rev-vdW-DF2 run on unpassivated (110) face of rutile-structured GeO2, ordered monolayer of the phosphonic acid C4H11O3P (R-PO(OH)2 → RPO3H* + H*, R = butyl, H* on a surface anion), Γ = 3.74 molecules nm⁻², 2/cell (remark: not checked against measurements; sensitive to the slab's thickness; a proton has passed between the heads, so the equation gives their average form) finished: ΔE_rxn per molecule (vs uncoated surface + gas, negative if favourable) = -2.78 eV, grafting energy per unit area from the vapour onto the ungrafted surface (negative = favourable) = -10.4 eV/nm²
r²SCAN+rVV10 on rev-vdW-DF2 geometries run on bare RuAl(110), ordered monolayer of the sulfonic acid C12H26O3S (R-SO3H → RSO3* + ½ H2, R = dodecyl), 3.19 molecules per nm², 2 per cell (remark: not checked against measurements; r2SCAN+rVV10's magnetism here may be an artefact) finished: ΔE_rxn per molecule (vs uncoated surface + gas, negative if favourable) = -2.65 eV, bare-substrate work function = 4.81 eV
rev-vdW-DF2 run on bare Al(111), ordered monolayer of the phosphonic acid C6H6F9O3P (R-PO(OH)2 → RPO3H* + ½ H2, R = 1H,1H,2H,2H-perfluorohexyl), 2.42 molecules per nm², 1 per cell (remark: not checked against measurements; a thicker slab binds a little more weakly) finished: ΔE_rxn per molecule (vs uncoated surface + gas, negative if favourable) = -2.81 eV, grafting energy per unit area from the vapour onto the ungrafted surface (negative = favourable) = -6.8 eV/nm²
r²SCAN+rVV10 on rev-vdW-DF2 geometries run on unpassivated (110) face of rutile-structured SnO2, ordered monolayer of the carboxylic acid C7H5F9O2 (R-COOH → RCOO* + H*, R = 1H,1H,2H,2H-perfluorohexyl, H* on a surface anion), Γ = 3.11 molecules nm⁻², 2/cell (remark: not checked against measurements; sensitive to the slab's thickness) finished: ΔE_rxn per molecule (vs uncoated surface + gas, negative if favourable) = -3.15 eV
r²SCAN+rVV10 on rev-vdW-DF2 geometries run on 4H-SiC(0001) surface with 1 ML OH (one per outermost Si atom), ordered monolayer of the aminosilane C15H35NOSi (O-H* + R-SiMe2(NMe2) → O-SiMe2R* + HNMe2, R = 11-hydroxyundecyl), Γ = 3.05 molecules nm⁻², 1/cell (remark: not checked against measurements; on the hexagonally stacked one of this polytype's two terraces) finished: ΔE_rxn per molecule (vs uncoated surface + gas, negative if favourable) = -0.99 eV
r²SCAN+rVV10 on rev-vdW-DF2 geometries run on bare hexagonal La2O3(0001), ordered monolayer of the carboxylic acid C7H6O2 (R-COOH → RCOO* + H*, R = phenyl, H* on a surface anion), 3.74 molecules per nm², 2 per cell (remark: not checked against measurements; includes a rearrangement of the surface) finished: ΔE_rxn per molecule (vs uncoated surface + gas, negative if favourable) = -2.44 eV
optB88-vdW on rev-vdW-DF2 geometries run on Ir(111) (clean surface), ordered monolayer of the carboxylic acid C3H6O2 (R-COOH → RCOO* + ½ H2, R = ethyl), Γ = 4.49 molecules nm⁻², 2/cell (remark: not checked against measurements; a thicker slab probably binds a little more strongly) finished: ΔE_rxn per molecule (vs uncoated surface + gas, negative if favourable) = -1.11 eV
rev-vdW-DF2 run on Cu(100) (clean surface), ordered monolayer of the carboxylic acid C13H10O2 (R-COOH → RCOO* + ½ H2, R = biphenyl-4-yl), Γ = 5.26 molecules nm⁻², 2/cell (remark: not checked against measurements) finished: ΔE_rxn per molecule (vs uncoated surface + gas, negative if favourable) = -1.51 eV, grafting energy per unit area from the vapour onto the ungrafted surface (negative = favourable) = -8.0 eV/nm², bare-substrate work function = 4.81 eV
rev-vdW-DF2 run on hydroxylated α-Al2O3(0001), with 15.3 bridging OH per nm², ordered monolayer of the aminosilane C16H34F3NSi (O-H* + R-SiMe2(NMe2) → O-SiMe2R* + HNMe2, R = 12,12,12-trifluorododecyl), 2.56 molecules per nm², 2 per cell (remark: not checked against measurements) finished: ΔE_rxn per molecule (vs uncoated surface + gas, negative if favourable) = -1.13 eV, grafting energy per unit area from the vapour onto the ungrafted surface (negative = favourable) = -2.9 eV/nm²
optB88-vdW on rev-vdW-DF2 geometries run on bare (110) surface of NiAl, ordered monolayer of the thiol C12H26S (R-SH → RS* + ½ H2, R = dodecyl), Γ = 3.46 molecules nm⁻², 2/cell (remark: not checked against measurements) finished: ΔE_rxn per molecule (vs uncoated surface + gas, negative if favourable) = -2.50 eV
r²SCAN+rVV10 on rev-vdW-DF2 geometries run on bare wurtzite ZnO(10-10), ordered monolayer of the phosphonic acid C11H26NO3P (R-PO(OH)2 → RPO3H* + H*, R = 11-aminoundecyl, H* on a surface anion), 3.98 molecules per nm², 2 per cell (remark: not checked against measurements; a proton has passed between the heads, so the equation gives their average form) finished: ΔE_rxn per molecule (vs uncoated surface + gas, negative if favourable) = -4.06 eV
optB88-vdW on rev-vdW-DF2 geometries run on bare (100) surface of MgO, ordered monolayer of the phosphonic acid C6H7O3P (R-PO(OH)2 → RPO3H* + H*, R = phenyl, H* on a surface anion), Γ = 3.25 molecules nm⁻², 2/cell (remark: not checked against measurements) finished: ΔE_rxn per molecule (vs uncoated surface + gas, negative if favourable) = -2.79 eV
optB88-vdW on rev-vdW-DF2 geometries run on Pd(111) (clean surface), ordered monolayer of the amine C8H19N (R-NH2 → RNH2*, R = octyl), Γ = 3.81 molecules nm⁻², 1/cell (remark: not checked against measurements; r2SCAN+rVV10's magnetism here may be an artefact) finished: ΔE_rxn per molecule (vs uncoated surface + gas, negative if favourable) = -1.85 eV
rev-vdW-DF2 run on unpassivated (110) face of rutile-structured TiO2, ordered monolayer of the thiol C12H23F3S (R-SH → RS* + H*, R = 12,12,12-trifluorododecyl, H* on a surface anion), Γ = 3.49 molecules nm⁻², 2/cell (remark: not checked against measurements; sensitive to the slab's thickness) finished: ΔE_rxn per molecule (vs uncoated surface + gas, negative if favourable) = -1.68 eV, grafting energy per unit area from the vapour onto the ungrafted surface (negative = favourable) = -5.8 eV/nm²
r²SCAN+rVV10 on rev-vdW-DF2 geometries run on β-Si3N4(0001) with 6.0 OH and 6.0 NH per nm², ordered monolayer of the aminosilane C15H36N2Si (O-H* + R-SiMe2(NMe2) → O-SiMe2R* + HNMe2, R = 11-aminoundecyl), 2 molecules per nm², 1 per cell (remark: not checked against measurements; the uncoated surface has a lower, rebuilt form) finished: ΔE_rxn per molecule (vs uncoated surface + gas, negative if favourable) = -1.67 eV
optB88-vdW on rev-vdW-DF2 geometries run on bare tetragonal SrTiO3(001), TiO2-ended, ordered monolayer of the thiol C4H10S (R-SH → RS* + H*, R = butyl, H* on a surface anion), 3.3 molecules per nm², 1 per cell (remark: not checked against measurements) finished: ΔE_rxn per molecule (vs uncoated surface + gas, negative if favourable) = -1.48 eV